Simulation summary

Sr$_3$YAl$_8$ in R3m, Al diffusion via vacancies, path: the easiest by r2SCAN on a learned potential's paths => activation energy for migration 1.19 eV